- PtFeLi4O6 (space group C2, #5): r2SCAN+U d_NN(Fe–O) 1.98 Å, d_NN(Pt–O) 2.00 Å, d_NN(Li–O) 2.06 Å
- Rh5Mg2Si2Sb (space group P4/mbm, #127): r2SCAN d_NN(Rh–Si) 2.36 Å, d_NN(Mg–Si) 2.71 Å, d_NN(Rh–Sb) 2.72 Å
- Ga2CrV3N2 (space group P3m1, #156): r2SCAN d_NN(V–N) 2.00 Å, d_NN(Cr–N) 2.01 Å, d_NN(V–Ga) 2.68 Å
- CuNi2Fe (space group R-3m, #166): r2SCAN d_NN(Fe–Ni) 2.48 Å, nearest-neighbour spacing d(Cu–Cu) 2.50 Å
- MoAgCl4 (space group C2/c, #15): r2SCAN+U+rVV10 d_NN(Mo–Cl) 2.44 Å, d_NN(Ag–Cl) 2.63 Å
- SbBrF8 (space group Pcca): r2SCAN+rVV10 d_NN(Br–F) 1.74 Å, d_NN(Sb–F) 1.87 Å
- In12Pd6Ba (space group R-3m, #166): r2SCAN d_NN(Pd–In) 2.71 Å, d_NN(Ba–In) 3.66 Å
- Nb2Bi2RaO9 (space group Fmm2, #42): r2SCAN d_NN(Nb–O) 1.86 Å, d_NN(Bi–O) 2.15 Å, d_NN(Ra–O) 2.79 Å